Compound  Symmetry  System  Method  Remark  Result
hexagonal BiPtBa  P-6m2, #187  (11-22) face  r²SCAN  -  surface formation energy 0.59 J/m²
rhombohedral MgGe4Te2  R-3m, #166  -  r2SCAN+rVV10  -  formation energy from the elements -0.24 eV/atom
orthorhombic PaAgCsAsSe2  Cmcm, #63  -  r²SCAN  -  calculated density 6.43 g cm⁻³; atomisation energy per atom 4.14 eV/atom
orthorhombic AlInAu2Th  Pnma, #62  -  r²SCAN  -  formation energy from the elements -0.63 eV/atom
NaIn7As6Te2  P-4m2  (001) surface  r²SCAN  -  surface formation energy 0.33 J/m²
triclinic SnBeMg15Si15As32  P1, #1  -  r2SCANh  -  formation energy from the elements -0.42 eV/atom
hexagonal InNi3N  P6_3/mmc, #194  -  r²SCAN  the magnetic order is undecided  largest local moment 0.05 μB; net magnetization 0.03 T; magnitude of the spin polarization at the Fermi level 4 %; E(lowest non-FM order) − E(FM) 0.0 meV per magnetic atom
Pb2Ti5O12  P21/m  -  r2SCAN+U+rVV10  -  total magnetic moment per atom 0.00 μ_B/atom
Ge31TcTe32  R3m  -  r2SCAN+rVV10  -  total magnetic moment per atom 0.00 μ_B/atom
Ba3SnSi2O8  C2  -  r²SCAN  -  calculated density 5.31 g cm⁻³; atomisation energy per atom 5.84 eV/atom
cubic Cr3MgN4  Pm-3m, #221  (100) face, slab: large  RPBE  -  energy of hydrogen adsorption with the revised Perdew–Burke–Ernzerhof (RPBE) functional -0.49 eV; energy of chlorine adsorption with the revised Perdew–Burke–Ernzerhof (RPBE) functional -0.50 eV; hydrogen adsorption energy minus chlorine adsorption energy calculated with the RPBE functional 0.01 eV
Sr11P6O2  Ibam  -  r²SCAN  -  calculated density 3.69 g cm⁻³; decomposition energy (negative if stable) 48 meV per atom; atomisation energy per atom 4.00 eV/atom